Computed values

When an In atom (neighbours O at 2.06, 2.09, 2.11, 2.13 and 2.21 Å; nearest metal Ga at 3.13 Å; 2.48 Å from the defect) at an O vacancy (charge +2; the missing O was bonded to 3 In and 1 Ga; nearest metals Ga at 2.1 Å, In at 2.5 Å, In at 2.5 Å, In at 2.6 Å and Zn at 2.8 Å) in amorphous indium gallium zinc oxide with an atomic ratio of In:Ga:Zn = 4:1:1 is calculated with LAK ΔSCF on r2SCAN geometries (remark: not checked against measurements; a learned potential made the glass; without the cell's charged background, about 0.2 eV higher per unit of positive charge), the core-level In 3d binding-energy shift (relative to its element's mean in the defect-free film) is 0.28 eV.

When an In atom (with a share of the trapped electrons; neighbours O at 2.11, 2.15 and 2.18 Å; nearest metal In at 2.84 Å; 1.31 Å from the defect) at an O vacancy (charge 0; the missing O was bonded to 3 In and 1 Zn; nearest metals In at 1.3 Å, In at 2.1 Å, Zn at 2.2 Å, In at 2.9 Å and Ga at 3.0 Å) in InGaZnO4 (amorphous) is calculated with LAK ΔSCF on r2SCAN geometries (remark: not checked against measurements; a learned potential made the glass), the core-level In 3d binding-energy shift (relative to its element's mean in the defect-free film) is 0.00 eV.

We ran HSE06 ΔSCF on r2SCAN geometries on an In atom (with a share of the trapped electrons; neighbours O at 2.15, 2.19, 2.27 and 2.31 Å; nearest metal In at 2.78 Å; 1.77 Å from the defect) at an O vacancy holding one H (charge -1; as H on metal; the missing O was bonded to 3 In; nearest metals In at 1.8 Å, In at 2.0 Å, In at 2.5 Å, Zn at 2.6 Å and In at 3.6 Å) in amorphous indium gallium zinc oxide with an atomic ratio of In:Ga:Zn = 3:1:1 (remark: not checked against measurements; a learned potential made the glass; metals trap two of the electrons, and in HSE06 such forms are almost never as stable as charge +1; without the cell's charged background, about 0.2 eV higher per unit of positive charge) and found that its core-level In 3d binding-energy shift (relative to its element's mean in the defect-free film) is -0.30 eV.

When an In atom (with a share of the trapped electrons; neighbours O at 2.09, 2.19, 2.29 and 2.38 Å; nearest metal In at 2.87 Å; 1.55 Å from the defect) at an O vacancy (charge 0; the missing O was bonded to 2 In and 1 Ga; nearest metals In at 1.6 Å, In at 1.8 Å, Ga at 2.2 Å, Ga at 3.6 Å and Ga at 3.7 Å) in a-In-Ga-O (cation ratio In:Ga = 1:1) is calculated with HSE06 ΔSCF on r2SCAN geometries (remark: not checked against measurements; a learned potential made the glass), the core-level In 3d binding-energy shift (relative to its element's mean in the defect-free film) is -0.61 eV.

When an In atom (neighbours O at 2.11, 2.15, 2.20, 2.31 and 2.63 Å; H at 1.75 Å; nearest metal Ga at 3.10 Å; 1.75 Å from the defect) at interstitial H (charge -1; as H on metal; nearest metals In at 1.8 Å, In at 2.0 Å, Ga at 2.8 Å, In at 3.0 Å and In at 3.6 Å) in a-In-Ga-O (cation ratio In:Ga = 1:2) is calculated with r2SCAN ΔSCF (remark: not checked against measurements; a learned potential made the glass; usually not the lowest form at this charge; includes a lasting rearrangement of the glass; without the cell's charged background, about 0.2 eV higher per unit of positive charge), the core-level In 3d binding-energy shift (relative to its element's mean in the defect-free film) is 0.00 eV.

When an In atom (bonded to 5 O at 2.06 to 2.38 Å; 3.8 Å from the defect's centre; 5.0 Å into the amorphous In3GaZn2O8 from the interface) at an O vacancy with added 2 H (charge +4; 2.0 Å into the amorphous In3GaZn2O8 from the interface) in a stack of Al2O3 on In3GaZn2O8 (both amorphous) is calculated with PBEsol ΔSCF on HSE06 geometries (remark: atoms' shifts narrowly missed their lab check; one small model of the interface; includes a wider rearrangement of the stack; the passivant doesn't stay bonded at the defect; a final state kept from drawing electrons into an empty level), the core-level In 3d binding-energy shift (relative to the mean line inside the amorphous In3GaZn2O8 without the defect) is 1.13 eV, the initial-state part of the In 3d shift (relative to the mean line inside the amorphous In3GaZn2O8 without the defect) is 1.18 eV and the final-state (screening) part of the In 3d shift (relative to the mean line inside the amorphous In3GaZn2O8 without the defect) is -0.05 eV.

When an In atom (neighbours O at 2.13, 2.15, 2.18, 2.22, 2.32 and 2.36 Å; nearest metal Ga at 2.89 Å) in amorphous indium gallium zinc oxide with an atomic ratio of In:Ga:Zn = 1:1:4 (defect-free quenched configuration #4) is calculated with LAK ΔSCF on r2SCAN geometries (remark: not checked against measurements; a learned potential made the glass), the core-level In 3d binding-energy shift (relative to its element's mean in the defect-free film) is 0.00 eV.

We ran r2SCAN ΔSCF on an In atom (neighbours O at 2.13, 2.23, 2.24, 2.25, 2.26 and 2.29 Å; nearest metal Ga at 3.34 Å; 2.57 Å from the defect) at interstitial H (charge +1; as a hydroxyl; nearest metals In at 2.6 Å, Zn at 2.6 Å, In at 2.6 Å, In at 2.6 Å and In at 2.7 Å) in amorphous In-Ga-Zn oxide (In:Ga:Zn = 5:1:3) (remark: not checked against measurements; a learned potential made the glass; without the cell's charged background, about 0.2 eV higher per unit of positive charge) and found that its core-level In 3d binding-energy shift (relative to its element's mean in the defect-free film) is 0.28 eV.

We ran HSE06 ΔSCF on an In atom (bonded to 6 O at 2.07 to 2.36 Å; 2.8 Å from the defect's centre; 0.5 Å into the amorphous Al2O3 from the interface) at an O vacancy with added N (charge +3; spin moment 2 μB; 2.2 Å into the amorphous Al2O3 from the interface) in a stack of Al2O3 on InGaZnO4 (both amorphous) (remark: atoms' shifts narrowly missed their lab check; one small model of the interface; the mean of any spin-split line; includes a wider rearrangement of the stack; atoms move off their sites; the band offset between the layers probably has the wrong sign) and found that its core-level In 3d binding-energy shift (relative to the mean line inside the amorphous InGaZnO4 without the defect) is 1.35 eV.

We ran HSE06 ΔSCF on r2SCAN geometries on an In atom (with a share of the trapped electrons; neighbours O at 2.14, 2.18, 2.33 and 2.60 Å; nearest metal In at 2.81 Å; 4.12 Å from the defect) at interstitial H (charge -1; as a hydroxyl; nearest metals Zn at 2.3 Å, Zn at 2.4 Å, In at 2.5 Å, In at 2.7 Å and In at 3.3 Å) in amorphous indium gallium zinc oxide with an atomic ratio of In:Ga:Zn = 2:1:2 (remark: not checked against measurements; a learned potential made the glass; metals trap two of the electrons, and in HSE06 such forms are almost never as stable as charge +1; includes a lasting rearrangement of the glass; without the cell's charged background, about 0.2 eV higher per unit of positive charge) and found that its core-level In 3d binding-energy shift (relative to its element's mean in the defect-free film) is -0.21 eV.

When an In atom (neighbours O at 1.96, 2.08, 2.10 and 2.14 Å; nearest metal Ga at 3.14 Å; 2.45 Å from the defect) at an O vacancy (charge +2; the missing O was bonded to 1 In, 1 Ga and 2 Zn; nearest metals In at 2.4 Å, Zn at 2.5 Å, Zn at 2.8 Å, Ga at 3.0 Å and Ga at 3.3 Å) in amorphous indium gallium zinc oxide with an atomic ratio of In:Ga:Zn = 1:3:2 is calculated with r2SCAN ΔSCF (remark: not checked against measurements; a learned potential made the glass; without the cell's charged background, about 0.2 eV higher per unit of positive charge), the core-level In 3d binding-energy shift (relative to its element's mean in the defect-free film) is 0.24 eV.

We ran r2SCAN ΔSCF on an In atom (with a share of the trapped electrons; neighbours O at 2.16, 2.18, 2.19 and 2.38 Å; nearest metal In at 2.86 Å; 2.07 Å from the defect) at an O vacancy holding one H (charge -1; as H on metal; the missing O was bonded to 1 In, 1 Ga and 2 Zn; nearest metals In at 1.7 Å, In at 2.1 Å, Zn at 2.2 Å, Ga at 2.7 Å and Zn at 3.2 Å) in amorphous indium gallium zinc oxide with an atomic ratio of In:Ga:Zn = 1:1:2 (remark: not checked against measurements; a learned potential made the glass; metals trap two of the electrons, and in HSE06 such forms are almost never as stable as charge +1; includes a lasting rearrangement of the glass; without the cell's charged background, about 0.2 eV higher per unit of positive charge) and found that its core-level In 3d binding-energy shift (relative to its element's mean in the defect-free film) is -0.34 eV.

When an In atom (with a share of the trapped electrons; neighbours O at 2.10, 2.15 and 2.15 Å; nearest metal In at 2.74 Å; 2.76 Å from the defect) at interstitial H (charge -1; as a hydroxyl; nearest metals In at 2.6 Å, Zn at 2.6 Å, In at 2.7 Å, In at 2.8 Å and Zn at 2.9 Å) in amorphous indium gallium zinc oxide with an atomic ratio of In:Ga:Zn = 10:1:1 is calculated with HSE06 ΔSCF on r2SCAN geometries (remark: not checked against measurements; a learned potential made the glass; it may ionize in a larger cell; metals trap two of the electrons, and in HSE06 such forms are almost never as stable as charge +1; without the cell's charged background, about 0.2 eV higher per unit of positive charge), the core-level In 3d binding-energy shift (relative to its element's mean in the defect-free film) is -0.45 eV.

When an In atom (neighbours O at 2.05, 2.13, 2.14, 2.25, 2.31 and 2.31 Å; nearest metal Ga at 3.14 Å) in a-In-Ga-O (cation ratio In:Ga = 3:1) (defect-free quenched configuration #1) is calculated with HSE06 ΔSCF on r2SCAN geometries (remark: not checked against measurements; a learned potential made the glass), the core-level In 3d binding-energy shift (relative to its element's mean in the defect-free film) is 0.22 eV.

When an In atom (with a share of the trapped electrons; neighbours O at 2.16, 2.22 and 2.26 Å; H at 2.28 Å; nearest metal In at 2.80 Å; 1.71 Å from the defect) at an O vacancy holding one H (charge -1; as H on metal; the missing O was bonded to 2 In and 1 Zn; nearest metals In at 1.7 Å, In at 2.1 Å, Zn at 2.1 Å, In at 3.4 Å and In at 3.5 Å) in amorphous indium gallium zinc oxide with an atomic ratio of In:Ga:Zn = 4:2:3 is calculated with LAK ΔSCF on r2SCAN geometries (remark: not checked against measurements; a learned potential made the glass; metals trap two of the electrons, and in HSE06 such forms are almost never as stable as charge +1; without the cell's charged background, about 0.2 eV higher per unit of positive charge), the core-level In 3d binding-energy shift (relative to its element's mean in the defect-free film) is 0.19 eV.

When an In atom (neighbours O at 2.06, 2.10, 2.11, 2.14 and 2.17 Å; nearest metal Zn at 3.03 Å; 2.34 Å from the defect) at an O vacancy (charge +2; the missing O was bonded to 4 In; nearest metals In at 2.3 Å, In at 2.3 Å, In at 2.3 Å, In at 2.5 Å and In at 3.3 Å) in amorphous In-Zn oxide (In:Zn = 1:1) is calculated with HSE06 ΔSCF on r2SCAN geometries (remark: not checked against measurements; a learned potential made the glass; the structure isn't a minimum in HSE06; includes a lasting rearrangement of the glass; without the cell's charged background, about 0.2 eV higher per unit of positive charge), the core-level In 3d binding-energy shift (relative to its element's mean in the defect-free film) is -0.26 eV.

When a Te_O center in cubic indium oxide (charge 0, atom: In with 5 O at 2.05 to 2.57 Å and 1 Te at 2.52 Å, 2.5 Å from the defect) is calculated with PBEsol ΔSCF on r2SCAN geometries (remark: such values missed their lab check, which had only other elements; less sure, as charge may have moved towards the hole), the core-level In 3d binding-energy shift (relative to the same site in the perfect crystal) is 0.19 eV and the core-level In 3d binding-energy shift (relative to the mean over In's sites in the perfect crystal) is 0.20 eV.

We ran HSE06 ΔSCF on an In atom (bonded to 6 O at 2.09 to 2.31 Å; 2.2 Å into the amorphous InGaZnO4 from the interface) in a stack of SiO2 on InGaZnO4 (both amorphous) (remark: atoms' shifts narrowly missed their lab check; one small model of the interface) and found that its core-level In 3d binding-energy shift (relative to the mean line inside the amorphous InGaZnO4) is 0.44 eV.

When an In atom (with a share of the trapped electrons; neighbours O at 2.21, 2.23, 2.28 and 2.49 Å; nearest metal Zn at 2.86 Å; 4.08 Å from the defect) at interstitial H (charge -1; as a hydroxyl; nearest metals Ga at 2.3 Å, Ga at 2.4 Å, Zn at 2.6 Å, Zn at 2.6 Å and Zn at 2.6 Å) in amorphous indium gallium zinc oxide with an atomic ratio of In:Ga:Zn = 2:1:1 is calculated with HSE06 ΔSCF on r2SCAN geometries (remark: not checked against measurements; a learned potential made the glass; it may ionize in a larger cell; metals trap two of the electrons, and in HSE06 such forms are almost never as stable as charge +1; without the cell's charged background, about 0.2 eV higher per unit of positive charge), the core-level In 3d binding-energy shift (relative to its element's mean in the defect-free film) is -0.61 eV.

When an In atom (neighbours O at 2.06, 2.08, 2.17, 2.20 and 2.23 Å; nearest metal Zn at 2.90 Å) in a-In-Zn-O (cation ratio In:Zn = 1:2) (defect-free quenched configuration #2) is calculated with r2SCAN ΔSCF (remark: not checked against measurements; a learned potential made the glass), the core-level In 3d binding-energy shift (relative to its element's mean in the defect-free film) is 0.22 eV.

When an In atom (neighbours O at 2.02, 2.09, 2.14 and 2.21 Å; H at 1.81 Å; nearest metal Zn at 3.01 Å; 1.81 Å from the defect) at an O vacancy holding two H (charge +2; as one H on metal and a hydroxyl; the missing O was bonded to 4 In; nearest metals In at 2.0 Å, In at 2.2 Å, In at 2.3 Å, In at 2.5 Å and Ga at 3.5 Å) in amorphous indium gallium zinc oxide with an atomic ratio of In:Ga:Zn = 3:1:2 is calculated with HSE06 ΔSCF on r2SCAN geometries (remark: not checked against measurements; a learned potential made the glass; includes a lasting rearrangement of the glass; without the cell's charged background, about 0.2 eV higher per unit of positive charge), the core-level In 3d binding-energy shift (relative to its element's mean in the defect-free film) is 0.17 eV.

We ran r2SCAN ΔSCF on an In atom (neighbours O at 2.10, 2.15, 2.19, 2.30, 2.36 and 2.38 Å; nearest metal Zn at 3.07 Å; 2.57 Å from the defect) at interstitial H (charge +1; as a hydroxyl; nearest metals Zn at 2.5 Å, In at 2.6 Å, In at 2.7 Å, In at 3.1 Å and Ga at 3.2 Å) in amorphous indium gallium zinc oxide with an atomic ratio of In:Ga:Zn = 5:1:6 (remark: not checked against measurements; a learned potential made the glass; without the cell's charged background, about 0.2 eV higher per unit of positive charge) and found that its core-level In 3d binding-energy shift (relative to its element's mean in the defect-free film) is 0.38 eV.

When a S_As center in CuAu-type GaInAs2 (In and Ga in alternate (001) planes (the real alloy is mostly random), charge +1, atom: In with 3 As at 2.61 to 2.62 Å and 1 S at 2.66 Å, 2.7 Å from the defect) is calculated with PBEsol ΔSCF on r2SCAN geometries (remark: such values missed their lab check, which had only other elements; one k-point can split like atoms by about 0.3 eV), the core-level In 3d binding-energy shift (relative to the perfect crystal) is 0.50 eV.